First-principles data

When the bound vacancy–helium pair in Mo [Im-3m, no. 229] (He atmosphere, P = 1 bar, vacancy fraction at its equilibrium value, no compounds assumed to form) is calculated with RPBE on rescaled r²SCAN geometries (remark: not checked against measurements), the log₁₀ ceq (dissolved He atoms per host atom, T = 100 °C) is -68.1, the log₁₀ ceq (dissolved He atoms per host atom, T = 400 °C) is -40.4 and the log₁₀ ceq (dissolved He atoms per host atom, T = 800 °C) is -27.5.
When interstitial He in TaN [P-6m2] (under 1 bar of He, if no compound forms) is calculated with PBEsol on rescaled r²SCAN geometries (remark: not checked against measurements), the log₁₀ ceq (dissolved He atoms per host atom, T = 100 °C) is -74.9, the log₁₀ ceq (dissolved He atoms per host atom, T = 400 °C) is -44.6 and the log₁₀ ceq (dissolved He atoms per host atom, T = 800 °C) is -30.6.
We ran r²SCAN on the He_i defect in Rh [Fm-3m, no. 225] (in a 1 bar helium atmosphere, barring compound formation) (remark: not checked against measurements) and found that its log₁₀ ceq (dissolved He atoms per host atom, T = 100 °C) is -74.8, its log₁₀ ceq (dissolved He atoms per host atom, T = 400 °C) is -43.8 and its log₁₀ ceq (dissolved He atoms per host atom, T = 800 °C) is -29.4.
When the bound vacancy–helium pair in Ir [Fm-3m, no. 225] (He atmosphere, P = 1 bar, vacancy fraction at its equilibrium value, no compounds assumed to form) is calculated with r²SCAN+rVV10 on rescaled r²SCAN geometries (remark: not checked against measurements), the log₁₀ ceq (dissolved He atoms per host atom, T = 100 °C) is -51.7, the log₁₀ ceq (dissolved He atoms per host atom, T = 400 °C) is -31.5 and the log₁₀ ceq (dissolved He atoms per host atom, T = 800 °C) is -22.1.